{"formula": "K3ErV2O8", "sg": "P-3m1", "xc": "PBEsol+U", "calculated gap between filled and empty levels [eV]": 3.565}
{"formula": "TiTaMo2", "sg": "Cmcm", "case": "(110) surface, 10.3 Å film", "xc": "HSE06", "work function [eV]": 4.06}